Within r²SCAN on r²SCAN+rVV10 geometries, intact adsorbed MoO2Cl2 on pristine molybdenum (110) substrate (adsorbed at a surface density of 0.89 × 10¹⁴ per cm²) (remark: partly dissociated, with a bond stretched by over 18%; at best metastable, as a reacted form is lower) is found to have a Φ (with adsorbate) of 4.47 eV.